r2SCAN+rVV10 predicts that Ti on the Nb site (site 1 of 3) in Nb₅Mo (No. 123) (1 in 20) has a ΔE_sub of 0.22 eV.